DFT results

Compound  Space group  System  Functional  Result
K₃Ir₆Ge₅Si  Imm2, #44  (001) surface, slab: large  the study of adsorption in BEEF-vdW (on RPBE's structures)  BEEF-vdW ensemble uncertainty in the H adsorption energy 0.11 eV; BEEF-vdW ensemble standard deviation of the CO adsorption energy 0.17 eV; BEEF-vdW ensemble uncertainty in the adsorption energy difference between H and CO 0.18 eV
Hf₅O₉F₂  P2₁, #4  -  r2SCAN meta-GGA  ρ 9.54 g cm⁻³; E_coh per atom 7.48 eV atom⁻¹
Pb₃InRu₄O₁₄  C2, #5  no spin  r2SCAN meta-GGA  ρ 8.36 g cm⁻³; E_coh per atom 4.69 eV atom⁻¹; density of states at the Fermi energy 0.635 per eV per atom
LiNb₆In₂B₃Bi₂  P3̄m1, #164  -  r2SCAN meta-GGA  magnetic moment 0.00 μB/atom
ScInTiO₅  Pnma, #62  (101) surface  r2SCAN meta-GGA  IP 6.51 eV
Hf5CuSn3  P63/mcm  -  r2SCAN meta-GGA  volume 20.4 Å^3/atom
CaScHf3N5  R3m  -  r2SCAN meta-GGA  incompressibility 222 GPa
hexagonal YGaO₃  P6₃cm, #185  -  r2SCAN meta-GGA  ε∞ (r2SCAN) 3.90